Computed values

monoclinic HfO2(001) on amorphous SiO2, Hf atom (bonded to 6 O at 2.00 to 2.25 Å; 2.3 Å from the defect's centre; 4.0 Å into the monoclinic HfO2 from the interface) at an O vacancy (charge +2; 5.9 Å into the monoclinic HfO2 from the interface) in a stack; HSE06 ΔSCF (remark: atoms' shifts narrowly missed their lab check; one small model of the interface; the frozen core made Hf's shifts 21% too large in test molecules); ΔBE (Hf 4f, same atom, with defect minus without) 0.57 eV